Simulation summary

When Al(CH3CH(CH2)CH3)* → Al* + CH3CH(CH2)CH3* on Al-terminated Al3Ta(110) is calculated with RPBE//rev-vdW-DF2, the activation barrier relative to the adsorbed reactant is 0.59 eV.
When the elementary step HCl* → Cl* + H* on N/Mo(110) (N precoverage 8.0 nm⁻²) (surface cell area 1.12 nm²) is calculated with RPBE//rev-vdW-DF2 (remark: an adsorbed state may be short-lived), the activation barrier relative to the adsorbed reactant is 0.84 eV.